DFT results

AlF(NH2)⁻ formation by electron attachment to gas-phase AlF2(NH2) with loss of a neutral fluorine atom was studied in ωB97M-V//ωB97X-D3(BJ) (remark: not checked against measurements), where its thermodynamic energy threshold E_thr at 0 K equals 5.29 eV. MoO(OH)* → MoO2* + H* on the Si-terminated Mo3Si(110) surface was studied in RPBE//rev-vdW-DF2, where its intrinsic activation energy of the surface step, from the adsorbed reactant equals 1.04 eV. Within r2SCAN+rVV10, one H2O molecule on free-standing graphene with a divacancy (remark: r2SCAN+rVV10 missed its lab check on the few such cases measured; the molecule can also react with the sheet) is found to have an E_ads (physisorption, negative = bound) of -0.181 eV. Within ωB97M-V//ωB97X-D3(BJ), the gas-phase ligand-exchange reaction WF6 + AlCl3 → WClF5 + AlCl2F (remark: not checked against measurements; a lower saddle may exist) is found to have a singlet TS enthalpy at 298 K with respect to the isolated reactants (step 2 of 2) of 34.5 kJ mol⁻¹. Within r2SCAN-D4//ωB97X-D3(BJ), the gas-phase dissociative electron attachment e⁻ + TeI4 → TeI3⁻ + I (remark: not checked against measurements) is found to have a thermodynamic energy threshold E_thr at 0 K of -2.55 eV. An arsenic substitutional on boron (As_B) in zincblende BP (electrically neutral) was studied in r2SCAN + T-matrix (remark: not checked against measurements; rough, as its electronic state depends on the k-points), where its resonant frequency of phonon–defect scattering equals 3.5 THz. A Zn atom (bonded to 4 O; to 5 O without the defect; 2.39 Å from the defect) at an O vacancy (charge +2; the missing O was bonded to 2 In and 2 Zn; nearest metals Zn at 2.2 Å, Zn at 2.4 Å, In at 2.5 Å, In at 2.7 Å and Ga at 2.9 Å) in a-In–Ga–Zn–O with cation ratio In:Ga:Zn = 2:1:1 was studied in LAK on r2SCAN geometries (remark: such values missed their lab check; a learned potential made the glass; includes a lasting rearrangement of the glass), where its nuclear quadrupole coupling constant C_Q of ⁶⁷Zn equals 42.7 MHz. Within PBEsol, the type A step (close-packed edge, {100}-type riser) between (111) terraces of CoSi2 (fluorite structure, unreconstructed, terrace ending in a whole Si-Co-Si layer, one layer high, from the vicinal (112) surface with terraces 8.7 Å wide, second lowest-energy edge termination in PBEsol at midway chemical potentials, whose least coordinated atom is Si with 5 neighbours, stoichiometric, for the Si atom with 5 neighbours within 2.76 Å) is found to have an outward relaxation perpendicular to the vicinal surface relative to the bulk-terminated position of -0.06 angstrom and a mean signed deviation of bond lengths from their bulk values of -2.1 %. Within B2GP-PLYP-D3(BJ)//ωB97X-D3(BJ), the gas-phase dissociation Al(nBu)Cl2 → AlCl2 + nBu (remark: not checked against measurements) is found to have a bond dissociation energy (BDE) at 0 K of 3.36 eV. Within r2SCAN, a Zn atom (bonded to 4 O; 3.92 Å from the defect) at an O vacancy (charge +2; the missing O was bonded to 4 Zn; nearest metals Zn at 2.1 Å, Zn at 2.3 Å, Zn at 2.3 Å, Zn at 2.4 Å and Zn at 2.9 Å) in amorphous Ga-Zn oxide (Ga:Zn = 1:5) (remark: such values missed their lab check; a learned potential made the glass; the sign means little, as η is near 1) is found to have a nuclear quadrupole coupling constant C_Q of ⁶⁷Zn of 15.0 MHz and an EFG asymmetry parameter η of 0.94. Within scalar-relativistic r2SCAN, an isolated pair of neutral Ag and In atoms (lowest electronic state found, the interaction energy over the bare nuclei's repulsion) (remark: not checked against measurements) is found to have a screening function of the repulsive pair potential at 2.4 Å of -0.000122. The reaction O-H* + Mo(NMe2)4 → O-Mo(NMe2)3* + HNMe2 (with further changes of bonds; Mo(NMe2)4 = tetrakis(dimethylamido)molybdenum) on amorphous Ta2O5 surface bearing 4.7 OH groups per nm² (1.27 nm² supercell, gas pressure 10 Pa) was studied in transition-state theory on rev-vdW-DF2//r2SCAN+rVV10 (remark: this method missed its lab check on sticking probabilities; a spin crossing wasn't calculated; one patch of a glass that a learned potential made; other bonds change too; the path was followed in a higher electronic state; the slab has a lower form; with estimated vibrations), where its log10 of the reverse rate constant in s⁻¹ at 250 °C equals -10.4.